## ScCo2P2 (space group I4/mmm)
r2SCAN results
rigidity modulus: 106 GPa
elastic modulus: 264 GPa